First-principles data

Crystal & Space group & System & Method & Remark & ¹⁷O quadrupole coupling constant [MHz] & net spin within the atom's Voronoi cell [electrons] \\
\hline
monoclinic HfO$_{2}$ & P2$_{1}$/c, No. 14 & Sc-for-Hf substitution (ScHf), charge +1, spin 1, about C1 symmetry, nucleus: O with 3 Hf at 2.04 to 2.14 Å, 2.71 Å from the atom with the most spin & r²SCAN on HSE06 geometries & a lower, rearranged state exists & 0.75 & 0.053 \\